Simulation summary

BaB2S4 (space group No. 167) by r2SCAN+rVV10 shifted to the HSE06 gap => no(589 nm) 2.32, refractive index for 589 nm light polarised parallel to the c-axis 1.90
Na3CrO4 (space group No. 4) by r2SCAN+U shifted to the HSE06 gap => refractive index at 589 nm for light polarized along b 1.75, n(589 nm) at 21° from c 1.76, refractive index at 589 nm in a direction 21° from the a axis 1.78
Rb3SbH2 (space group No. 2) by r2SCAN+rVV10 shifted to the HSE06 gap => n (E ∥ a, λ = 589 nm) 2.20, refractive index for 589 nm light polarised parallel to the c-axis 2.34, refractive index n along b* at 589 nm 2.44
Sr3BiP (space group No. 14) by r2SCAN+rVV10 shifted to the HSE06 gap => n(589 nm) at 17° from c 3.26, refractive index at 589 nm for light polarized along b 3.16, refractive index at 589 nm in a direction 26° from the a axis 3.72
CeVSbO6 (space group No. 163) by r2SCAN+U shifted to the HSE06 gap => no(589 nm) 2.30, refractive index for 589 nm light polarised parallel to the c-axis 2.35
Ra2TeF2 (space group I4/mmm) by r2SCAN+rVV10 shifted to the HSE06 gap => no(589 nm) 2.18, refractive index for 589 nm light polarised parallel to the c-axis 2.09
CaFe2O2(AsO4)2 (space group C2/m) by r2SCAN+U shifted to the HSE06 gap => n(589 nm) at 13° from c 2.35, refractive index at 589 nm in a direction 37° from the a axis 2.66, refractive index at 589 nm for light polarized along b 3.24
NaPuH2Br8 (space group No. 2) by r2SCAN+rVV10 shifted to the HSE06 gap => refractive index for 589 nm light polarised at an angle of 28° to the b-axis 1.80, refractive index at 589 nm in a direction 41° from the a axis 2.35, n(589 nm) at 25° from c 2.48